Calculated properties

| Formula | Symmetry | Case | Theory | Result |
|---|---|---|---|---|
| Ni2CoFeMn2 | No. 156 | +3% shear strain between [11-20] and [1-100] | r2SCAN meta-GGA | mean nearest-neighbour (NN) spacing 2.428 angstrom; min. Co–1NN distance 2.394 angstrom; maximum distance from Co to its first-shell neighbors 2.941 angstrom |
| ZrPt2In | P42/mmc | - | r2SCAN meta-GGA | V/N 18.5 A^3/atom |